Crystal & Symmetry & Case & Theory & Result \\
\hline
Pb₂Y₇Bi₆CdTe₂₄ & #160 & - & r2SCAN+rVV10 & E_f -0.83 eV per atom \\
Ba₂Sr₂MgCdMo₂O₁₂ & #148 & (101̄4) facet & r2SCAN+rVV10 & γ_surf 1.27 J m-2 \\
Ba₂PtO₂ & #139 & - & DFT (r2SCAN) & bulk elastic modulus 79 GPa \\
CuAu₆Ga₂ & #189 & - & DFT (r2SCAN) & E_f -0.07 eV per atom \\
La₂ThScNi₄ & #6 & - & DFT (r2SCAN) & G 19 GPa; Young's modulus 54 GPa \\
Cu4Si & P213 & (110) surface & DFT (r2SCAN) & r2SCAN molecular adsorption energy of CH₄ -0.07 eV \\
TaNi₁₂In₂Te₂ & #107 & - & DFT (r2SCAN) & G 67 GPa; Young's modulus 176 GPa \\
Fe₂O₂(TeO₃) & #2 & (001) facet & r2SCAN+U & γ_surf 0.18 J m-2 \\
IrPd₁₂Cu₇Au₁₂ & #221 & - & DFT (r2SCAN) & E_f -0.07 eV per atom \\
Li₂NiO₃ & #12 & - & r2SCAN+U & G 92 GPa; Young's modulus 224 GPa \\
MoAu₂B₄ & #164 & - & DFT (r2SCAN) & ρ 11.42 g/cm³; cohesive energy of the solid 5.21 eV per atom; electronic density of states at the Fermi level N(EF) 0.169 per eV per atom \\
Cs₅B₂C₄ & #20 & - & r2SCAN+rVV10 & volume per atom 46.1 Å^3/atom \\
TiNiRh₂ & #194 & (0001) facet & DFT (r2SCAN) & γ_surf 2.22 J m-2 \\
Mg₁₉Zn₂₁Al₄Si₄₀P₈₄ & #5 & - & mBJ & theoretical mBJ band gap 0.83 eV \\
SbI3Br2Cl6 & P-1 & - & an optimally tuned hybrid (PBE-based, with a spin-orbit correction) & theoretical lowest direct band gap minus fundamental band gap from the optimally tuned hybrid 0.02 eV \\
Ru₇IrO₁₆ & #71 & - & DFT (r2SCAN) & volume per atom 10.5 Å^3/atom \\
Li₅BiMgSn₅O₁₆ & #20 & - & DFT (r2SCAN) & G 59 GPa; Young's modulus 145 GPa \\
ErWO₄Cl & #12 & U: 5, valence: 3 & r2SCAN+U, with Er³⁺ and U = 5 eV & r2SCAN+U energy of the highest occupied 4f state -3.8 eV; lowest empty 4f level in r2SCAN+U 4.7 eV \\
ZnMoN₂ & #186 & (101̄0) facet & DFT (r2SCAN) & valence band maximum below the vacuum level 3.70 eV \\
Rh₃Ge₂ & #164 & (011̄2) facet & DFT (r2SCAN) & work function 4.77 eV \\
Na₂LiSbTe₃ & #198 & - & r2SCAN+rVV10 & ρ 4.44 g/cm³; energy above the lowest-energy combination of other phases 63 meV atom⁻¹; cohesive energy of the solid 2.77 eV per atom \\
KNaPbPt₂Ir₄B₇N₇Te₁₂ & #1 & - & r2SCAN+rVV10 & net magnetic moment μ 0.00 μB per atom \\
SrCaZr10Bi2N5 & Imm2 & - & DFT (r2SCAN) & ρ 6.83 g/cm³; energy above the lowest-energy combination of other phases 37 meV atom⁻¹; cohesive energy of the solid 5.97 eV per atom; electronic density of states at the Fermi level N(EF) 0.46 per eV per atom \\
Cu₂HgO₄ & #88 & - & DD-r2SCANH with spin-orbit coupling & DD-r2SCANH minimum direct gap minus fundamental gap 0.02 eV \\